Sn<sub>3</sub>PbSi [R3m] by LDA -> atomic volume 30.8 Å^3/atom